First-principles data

According to r2SCAN meta-GGA, rhombohedral Hg5SeTe4 [R3m, No. 160] has a density ρ of 7.71 g cm⁻³, a formation energy with respect to competing phases of 10 meV/atom, a cohesive energy of the solid of 1.59 eV per atom and a DOS at EF of 0.01 per eV per atom. According to r2SCAN meta-GGA, monoclinic Pt8Re2Rh [C2/m, No. 12] has a density ρ of 20.51 g cm⁻³, a formation energy with respect to competing phases of -3 meV/atom, a cohesive energy of the solid of 6.11 eV per atom and a DOS at EF of 0.78 per eV per atom. At the HSE06 hybrid DFT level, Na8Tl7Ni8FeF48 [P312] shows a density ρ of 4.98 g cm⁻³ and a formation energy with respect to competing phases of 15 meV/atom. At the r2SCAN meta-GGA level, hexagonal SbSc4Te3 [P6_3/mmc, No. 194] shows a density ρ of 5.53 g cm⁻³, a formation energy with respect to competing phases of -3 meV/atom, a cohesive energy of the solid of 4.49 eV per atom and a DOS at EF of 0.49 per eV per atom. According to r2SCAN meta-GGA, AgTe5 [Cmcm] has a density ρ of 6.88 g cm⁻³, a formation energy with respect to competing phases of 41 meV/atom, a cohesive energy of the solid of 2.35 eV per atom and a DOS at EF of 0.51 per eV per atom. At the r²SCAN+rVV10 level, Ta3Ge [P42/n] shows a density ρ of 14.94 g cm⁻³, a formation energy with respect to competing phases of -40 meV/atom, a cohesive energy of the solid of 7.61 eV per atom and a DOS at EF of 0.47 per eV per atom. In the lab, Ta3Ge (Fe3P type, I-4) shows a density of 14.83 g/cm³ (X-ray density, X-ray powder diffraction). At the r2SCAN meta-GGA level, Zn2GaV3O11 [P-1] shows a density ρ of 4.31 g cm⁻³, a formation energy with respect to competing phases of 2 meV/atom and a cohesive energy of the solid of 5.28 eV per atom. At the r²SCAN+rVV10 level, monoclinic HfNa3NbO12Si3 [Cc, No. 9] shows a density ρ of 3.97 g cm⁻³, a formation energy with respect to competing phases of 34 meV/atom and a cohesive energy of the solid of 6.24 eV per atom. At the r²SCAN+D4 level, AgHg2O2(NO3) [Pnma] shows a density ρ of 7.79 g cm⁻³ and a formation energy with respect to competing phases of -15 meV/atom. According to r2SCAN meta-GGA, B1 OZn has a density ρ of 6.95 g cm⁻³ and a cohesive energy of the solid of 3.69 eV per atom. Measurements on OZn (Fm-3m) find a density of 6.91 g/cm³ (rock salt). Measurements on OZn (P63mc) find a cohesive energy of 728.18 kJ/mol (atomisation enthalpy at 298 K). At the r2SCAN meta-GGA level, orthorhombic Au3Y [Pmmn, No. 59] shows a density ρ of 14.23 g cm⁻³, a formation energy with respect to competing phases of -27 meV/atom, a cohesive energy of the solid of 4.36 eV per atom and a DOS at EF of 0.32 per eV per atom. According to r²SCAN+rVV10, monoclinic As3InSiZn [Cm, No. 8] has a density ρ of 5.12 g cm⁻³, a formation energy with respect to competing phases of 34 meV/atom and a cohesive energy of the solid of 3.32 eV per atom.